Calculated properties

calcium-doped zinc blende ZnO, 41.7 at.% on the cation sublattice, 0 GPa, Zn28Ca20O48 quasirandom supercell, single configuration | r2SCAN+rVV10 (remark: not checked against measurements) | relative energy (wurtzite phase = 0): 51.0 meV per formula unit
AlSb (F-43m) with Ge on 3.12% of the Sb sites (5.4×10²⁰ cm⁻³), periodic array of neutral dopants, at the undoped r2SCAN+rVV10 lattice, no spin-orbit coupling | LAK on r2SCAN geometries (remark: not checked against measurements) | depth of the Fermi level below the VBM: 0.176 eV | depth of E_F below the CB edge: 1.791 eV
RuCp2 adsorbed on bare zinc-blende ZnS(110), coverage 0.82 per nm², intact | rev-vdW-DF2//r2SCAN+rVV10 (remark: the same calculation in r2SCAN+rVV10 missed its lab check) | adsorption energy E_ads (negative = exothermic): -0.58 eV
cubic MgO [Fm-3m], Cd on the Mg site, charge +1, spin 1/2, about D2h symmetry, nucleus: O with 5 Mg at 2.03 to 2.12 Å and 1 Cd at 2.22 Å, 3.08 Å from the atom with the most spin, mean of 2 alike | r2SCAN on HSE06 geometries (remark: in a test radical the isotropic part was over 25% off the all-electron value) | isotropic ¹⁷O hyperfine constant A_iso: 4.45 MHz | anisotropic part b of the ¹⁷O hyperfine interaction (A∥ = a_iso + 2b): -0.61 MHz
α-Al2O3 [R-3c], Si on Al's site next to interstitial H, net spin 1 μB at charge +1 and 0 μB at charge 0, in a metastable form at charge 0 | HISS (remark: one charge is never the lowest (negative U); such values missed their lab check) | emission FWHM at 0 K for electron capture in charge state +1: 0.89 eV | free-to-bound emission linewidth at 0 K (hole capture in charge state 0): 0.93 eV
HCHO(ads) → HCO(ads) + H(ads) on Mo(110) at a PF3 precoverage of 3.6 nm⁻², 1.12 nm² of surface per periodic cell | optB88-vdW//rev-vdW-DF2 (remark: the same calculation in rev-vdW-DF2 missed its lab check on clean surfaces' barriers; any barrier to entering the layer is left out) | saddle-point energy with respect to the gaseous reactant: -1.99 eV
aqueous oxidation of the Si-Si bond of Si(OSiH3)(SiH3)2-SiH3 (a cluster model of silicon under its native oxide) by HO2⁻, stepwise oxidation mechanism, 3 additional explicit waters, etchant concentration 1 mol/L | ωB97M-V/C-PCM//B3LYP-D4 (remark: this method missed its lab check) | ΔG‡ at 25 °C (maximum rise in G from the reactants or any prior minimum): 21.7 kJ/mol | log10 of the per-bond transition state theory rate in s⁻¹ at 25 °C in 1 M etchant: 9.0
gaseous W(iPr)F5, name: pentafluoro(isopropyl)tungsten | G0W0@ωB97X-D3(BJ)//ωB97X-D3(BJ) (remark: not checked against measurements) | IE of occupied level 1, numbered from the top with degenerate levels merged: 10.8 eV | IE of occupied level 2, numbered from the top with degenerate levels merged: 13.1 eV | IE of occupied level 3, numbered from the top with degenerate levels merged: 14.3 eV | IE of occupied level 4, numbered from the top with degenerate levels merged: 14.4 eV | IE of occupied level 5, numbered from the top with degenerate levels merged: 14.6 eV | IE of occupied level 6, numbered from the top with degenerate levels merged: 14.8 eV
amorphous In-Ga-Zn oxide (In:Ga:Zn = 10:1:1), O atom (bonded to 3 In and 1 Ga; 3.73 Å from the defect) at an O vacancy (charge +2; the missing O was bonded to 4 In; nearest metals In at 2.1 Å, In at 2.4 Å, In at 2.4 Å, In at 2.7 Å and In at 3.6 Å) | r2SCAN (remark: not checked against measurements; a learned potential made the glass; without the cell's charged background, about 0.2 eV higher per unit of positive charge; with the core hole its sign may differ) | initial-state O 1s core-level binding energy shift relative to the O average in the defect-free film: -0.04 eV | initial-state O 1s core-level shift (CLS) from the same atom's binding energy in the pristine structure: 0.01 eV
surface reaction Hf(NH)Br4_ads → HfBr4_ads + NH_ads at the Hf/N-terminated (100) surface of HfN | harmonic transition-state theory on optB88-vdW//rev-vdW-DF2 (remark: the same calculation in rev-vdW-DF2 missed its lab check on barriers; the saddle has no imaginary mode on a rigid slab; the barrier may be too low, as DFT didn't follow the whole path) | log10 k_f(200 °C) in s⁻¹: -8.7 | log10 k_f(300 °C) in s⁻¹: -5.0 | log10 k_f(400 °C) in s⁻¹: -2.5 | log10 of the reverse reaction rate per site in s⁻¹ at unit coverages and 300 °C: 2.9
H2O2* → 2 OH* on PF3-precovered Rh(111) (3.0 PF3/nm²), 1.01 nm² of surface per periodic cell | harmonic transition-state theory on rev-vdW-DF2 (remark: this method missed its lab check on clean surfaces' barriers) | log10 k_f(200 °C) in s⁻¹: 11.4 | log10 k_f(300 °C) in s⁻¹: 11.6 | log10 k_f(400 °C) in s⁻¹: 11.7 | log10 of the reverse reaction rate per site in s⁻¹ at unit coverages and 300 °C: -12.2
monoclinic HfO2 [P21/c], Ir on the Hf site, charge -2, spin 1/2, about C1 symmetry, nucleus: Hf with 7 O at 2.05 to 2.27 Å and 1 Ir at 2.85 Å, 2.85 Å from the atom with the most spin | HSE06 (remark: hardly checked against measurements for such a metal; this charge is never the stable one; the isotropic part lacks core polarization) | ¹⁷⁷Hf principal hyperfine coupling constant (smallest in magnitude): -4.54 MHz | principal component of A(¹⁷⁷Hf) with the second-largest magnitude: -5.28 MHz | largest-magnitude principal value of the ¹⁷⁷Hf hyperfine tensor: -6.17 MHz
Cl-covered AlN(10-10) at a coverage of 8.6 Cl atoms/nm², starting from the clean surface, reaction Cl(g) → Cl(surface), simulation cell with a 0.93 nm² cross-section parallel to the surface | RPBE//r2SCAN+rVV10 (remark: not checked against measurements; a rebuilt layer, which a real surface needn't reach) | average ΔE of reaction over the coverage range from zero to the present coverage: -2.75 eV
clean β-Ga2O3(010), ordered monolayer of the carboxylic acid C13H26O2 (R-COOH → RCOO* + H*, R = dodecyl, H* on a surface anion), surface density 2.91 molecules per nm², 2 in each cell | rev-vdW-DF2 (remark: this kind of calculation missed its lab check) | height of the monolayer's topmost atom above that of the uncoated surface, excluding hydrogen atoms: 10.2 Å
amorphous InZnO_x (In/Zn = 1/5), O atom (of a hydroxyl; neighbours Zn at 2.01 Å (which has 4 O), Zn at 2.06 Å (4 O), In at 2.17 Å (5 O); H at 0.999 Å; 1.0 Å from the defect) at an O vacancy holding two H (charge +2; as one H on metal and a hydroxyl; the missing O was bonded to 4 Zn; nearest metals Zn at 1.9 Å, Zn at 2.0 Å, Zn at 2.2 Å, Zn at 2.4 Å and Zn at 2.7 Å) | HSE06 ΔSCF on r2SCAN geometries (remark: a learned potential made the glass; without the cell's charged background, about 0.2 eV higher per unit of positive charge) | XPS chemical shift ΔE_b of the O 1s level relative to its mean in the defect-free film: 1.54 eV
amorphous InGaZnO4 cooled from the melt at 270 K/ps, O atom (bonded to 3 In and 1 Zn; 2.54 Å from the defect) at an O vacancy holding one H (charge -1; as H on metal; the missing O was bonded to 1 In, 1 Ga and 2 Zn; nearest metals Ga at 1.7 Å, Zn at 1.9 Å, In at 2.1 Å, Zn at 2.2 Å and Zn at 3.4 Å) | LAK on r2SCAN geometries (remark: such values missed their lab check; a learned potential made the glass; metals trap two of the electrons, and in HSE06 such forms are almost never as stable as charge +1) | ¹⁷O quadrupole coupling constant (C_Q): -2.25 MHz